| Formula | Space group | Case | Functional | Remark | Result |
|---|---|---|---|---|---|
| LuIn3 | Pm-3m | on the lattice of LaIn3 | DFT (r2SCAN) | doubtful | density of states within about 0.2 eV of the Fermi energy 0.404 states/eV per atom; ⟨vF⟩ 8.175 10⁵ m/s |
| NaPt3Al | P6/mmm | +2% uniaxial strain along [0001] | revPBE | - | density of states within about 0.2 eV of the Fermi energy 0.333 states/eV per atom |
| Mo6PtAl | Pm-3 | +2% uniaxial strain along [001] | DFT-PBEsol | doubtful | density of states within about 0.2 eV of the Fermi energy 0.615 states/eV per atom |
| NbPtSSe3 | P3m1 | on the lattice of VPtSSe3 | r2SCAN+D3(BJ) | - | density of states within about 0.2 eV of the Fermi energy 0.474 states/eV per atom |
| BaSrRu2O6 | Imm2 | - | LAK | - | density of states within about 0.2 eV of the Fermi energy 0.228 states/eV per atom; near-EF spin polarization -95.93 %; maximum site-projected spin moment 1.373 μB |
| fluorite-type cobalt disilicide | Fm-3m | - | DFT (r2SCAN) | - | density of states within about 0.2 eV of the Fermi energy 0.320 states/eV per atom; ⟨vF⟩ 7.998 10⁵ m/s |
| NbSSe | - | 2D sheet | DFT (r2SCAN) | - | density of states within about 0.2 eV of the Fermi energy 0.918 states/eV per atom |
| MoReSe4 | P-6m2 | - | r2SCAN+rVV10 | - | density of states within about 0.2 eV of the Fermi energy 0.390 states/eV per atom; near-EF spin polarization 61.97 %; maximum site-projected spin moment 0.828 μB |